Simulation summary

Task: estimate the r²SCAN result for interstitial O near the interface of monoclinic HfO2(001) on amorphous SiO2 (0.3 Å into the monoclinic HfO2 from interface 2, bonded to 2 O at charge +2, bonded to 2 Hf + 1 Si at charge -2) (remark: one site in one model; the defect moves or rebonds away from this site; its depth differs with its charge; the same calculation in HSE06 missed its lab check).
Answer: effective correlation energy U (charge +1) 1.32 eV and effective correlation energy U (charge 0) 0.73 eV

Task: estimate the PBEsol ΔSCF on HSE06 geometries result for an O atom (bonded to 2 Si at 1.63 Å with an angle of 144°; 3.1 Å from the defect's centre; 1.0 Å into the Si from the interface) at a Si dangling bond (backed by three Si, a model of the Pb1 centre) with B in place of the Si (charge -1; spin moment 1 μB; 1.0 Å into the Si from the interface) in a stack of SiO2/Si(001) (remark: atoms' shifts narrowly missed their lab check; one small model of the interface; includes this model's interface dipole).
Answer: initial-state part of the O 1s shift (relative to the mean line inside the amorphous SiO2 without the defect) -0.78 eV and final-state (screening) part of the O 1s shift (relative to the mean line inside the amorphous SiO2 without the defect) -1.36 eV

Task: estimate the TASK result for In-on-Si substitutional defect near the amorphous SiO2/amorphous InGaZnO4 heterointerface (0.3 Å deep in the a-SiO2 layer measured from interface 2, bonded to 4 O) (remark: one site in one model; one charge is only metastable; involves a charge at which the stack's own anions bond to each other; the same calculation in HSE06 missed its lab check).
Answer: transition level above valence band of amorphous InGaZnO4 (+1/0) -0.95 eV

Task: estimate the HSE06 on r²SCAN geometries result for an H on metal at an O vacancy holding two H (charge +2) in amorphous mixed oxide of indium, gallium and zinc in the atomic proportions 1:4:1 (remark: such values missed their lab check, which had only other elements; a learned potential made the glass; some sites aren't minima in HSE06; some sites include a lasting rearrangement of the glass).
Answer: size of the quadrupole coupling C_Q of ²H (mean over 9 sites) 0.073 MHz, size of the quadrupole coupling C_Q of ²H (lowest of 9 sites) 0.043 MHz, size of the quadrupole coupling C_Q of ²H (highest of 9 sites) 0.104 MHz, scatter (1σ) of the size of the quadrupole coupling C_Q of ²H (over 9 sites) 0.018 MHz, size of the quadrupole coupling C_Q of ²H (mean over the 3 sites where it's bonded to 1 Ga) 0.076 MHz and size of the quadrupole coupling C_Q of ²H (mean over the 3 sites where it's bonded to 2 Ga) 0.091 MHz